| Formula | Symmetry | System | Method | Remark | Result |
|---|---|---|---|---|---|
| alpha-Li3BN2 | - | Zn substituting for B, 1 in 4 | HSEsol | doubtful | net spin moment of the cell 0.500 μB; largest spin moment on one atom 0.166 μB |
| CsBr | No. 139 | point defect Se_Br, under -1.5% of biaxial strain in the (001) plane, 1 in 16 | DFT (PBE) | - | net spin moment of the cell 1 μB |
| ordered GaAs0.25P0.75 | No. 215 | neutral point defect V_Ga, 32-atom cell | DFT (PBE) | doubtful: the moment doesn't fit the electron count, so bands are partly filled on this k-mesh | net spin moment of the cell 1.81 μB; largest spin moment on one atom 0.151 μB |
| γ-GaSe | R3m | neutral Ga-on-Se antisite (site 1 of 2), under +2% of biaxial strain in the (0001) plane, 28-atom cell | r2SCAN+rVV10 | - | net spin moment of the cell 1 μB; largest spin moment on one atom 0.091 μB |
| MgAl2S2Se2 | No. 166 | point defect I_Se, under -2.4% of biaxial strain in the (0001) plane (on the ordered crystal's own axes), 12.5% I | PBE+D3(BJ) | doubtful: the moment doesn't fit the electron count, so bands are partly filled on this k-mesh | net spin moment of the cell 0.779 μB; largest spin moment on one atom 0.040 μB |
| InVC2 | No. 156 | neutral point defect v_V, 36-atom cell | DFT (PBEsol) | doubtful: the moment doesn't fit the electron count, so bands are partly filled on this k-mesh | net spin moment of the cell 1.444 μB; largest spin moment on one atom 0.098 μB |
| InGa2Al3N6 | P3m1 | neutral Ga vacancy (site 1 of 2), 36-atom cell | DFT (PBEsol) | doubtful: the moment doesn't fit the electron count, so bands are partly filled on this k-mesh | net spin moment of the cell 2.36 μB; largest spin moment on one atom 0.417 μB |
| Li3Ti2Ni2O8 | No. 12 | point defect Cu_Ni (site 1 of 2), 1 in 4 | BLYP | - | net spin moment of the cell 4.944 μB; largest spin moment on one atom 1.500 μB |